Simulation summary

rock salt scandium monophosphide was studied in HSE06+SOC, where its intrinsic carrier concentration at room temperature equals 5.2e+20 cm⁻³, its intrinsic carrier concentration at 600 K equals 5.4e+20 cm⁻³ and its intrinsic carrier concentration at 900 K equals 5.7e+20 cm⁻³.
triclinic In$_{3}$AgSe$_{5}$ (No. 1) was studied in HSE06+SOC, where its intrinsic carrier concentration at 900 K equals 8.7e+15 cm⁻³.
hexagonal Al$_{3}$InTe$_{4}$ (No. 186) was studied in r2SCAN+SOC (remark: The undoped crystal's own electrons and holes change the coefficient by 10 μV/K or more up to 10¹⁸ per cm³ at 900 K, and the second set's often at heavier doping and lower temperature too. Those values hang on the gap, and on giving electrons and holes the same relaxation time. r2SCAN usually makes a gap too narrow. HSE06 gives these bands a gap of 1.27 eV), where its intrinsic carrier concentration at 600 K equals 4.2e+15 cm⁻³ and its intrinsic carrier concentration at 900 K equals 2.1e+17 cm⁻³.
monoclinic CoSi$_{3}$P$_{3}$ (No. 4) was studied in HSE06+SOC, where its intrinsic carrier concentration at 900 K equals 3.3e+15 cm⁻³.
Within r2SCAN+SOC, monoclinic CaAs$_{2}$ (No. 11) (remark: The undoped crystal's own electrons and holes change the coefficient by 10 μV/K or more up to 10¹⁹ per cm³ at 300 K, up to 10¹⁹ at 600 K and up to 10²⁰ at 900 K, and the second set's often at heavier doping and lower temperature too. Those values, of which some even have their sign reversed, hang on the overlap, and on giving electrons and holes the same relaxation time. r2SCAN can close a real gap) is found to have an intrinsic carrier concentration at room temperature of 4.1e+18 cm⁻³, an intrinsic carrier concentration at 600 K of 1.6e+19 cm⁻³ and an intrinsic carrier concentration at 900 K of 4.2e+19 cm⁻³.
Within HSE06, hexagonal PbAgNd (No. 186) is found to have an intrinsic carrier concentration at room temperature of 2.6e+20 cm⁻³, an intrinsic carrier concentration at 600 K of 2.8e+20 cm⁻³ and an intrinsic carrier concentration at 900 K of 3.3e+20 cm⁻³.
monoclinic SnP$_{4}$ (No. 14) was studied in r2SCAN+SOC (remark: The undoped crystal's own electrons and holes change the coefficient by 10 μV/K or more up to 10²⁰ per cm³ at 300 K, up to 10²⁰ at 600 K and up to 10²¹ at 900 K, and the second set's often at heavier doping and lower temperature too. Those values, of which some even have their sign reversed, hang on the overlap, and on giving electrons and holes the same relaxation time. r2SCAN can close a real gap. HSE06 gives these bands no gap), where its intrinsic carrier concentration at room temperature equals 2.9e+20 cm⁻³, its intrinsic carrier concentration at 600 K equals 3.8e+20 cm⁻³ and its intrinsic carrier concentration at 900 K equals 5e+20 cm⁻³.
rhombohedral B4C (R-3m) was studied in r2SCAN+SOC, where its intrinsic carrier concentration at 900 K equals 9.9e+15 cm⁻³.
orthorhombic Ta$_{2}$SrN$_{4}$ (No. 63) was studied in HSE06+SOC, where its intrinsic carrier concentration at 600 K equals 1.2e+15 cm⁻³ and its intrinsic carrier concentration at 900 K equals 1e+17 cm⁻³.
Within r2SCAN+SOC, trigonal In$_{2}$Zn$_{3}$S$_{6}$ (No. 156) (remark: The undoped crystal's own electrons and holes change the coefficient by 10 μV/K or more up to 10¹⁹ per cm³ at 600 K and up to 10¹⁹ at 900 K, and the second set's often at heavier doping and lower temperature too. Those values, of which some even have their sign reversed, hang on the gap, and on giving electrons and holes the same relaxation time. r2SCAN usually makes a gap too narrow. HSE06 gives these bands a gap of 0.74 eV) is found to have an intrinsic carrier concentration at room temperature of 1.9e+16 cm⁻³, an intrinsic carrier concentration at 600 K of 1.2e+18 cm⁻³ and an intrinsic carrier concentration at 900 K of 6.6e+18 cm⁻³.
zinc blende cadmium(II) selenide (No. 216) was studied in HSE06+SOC, where its intrinsic carrier concentration at 900 K equals 3.9e+15 cm⁻³.
monoclinic Ag$_{2}$BaGeSe$_{2}$S$_{2}$ (No. 5) was studied in HSE06+SOC, where its intrinsic carrier concentration at 600 K equals 7.3e+13 cm⁻³ and its intrinsic carrier concentration at 900 K equals 1e+16 cm⁻³.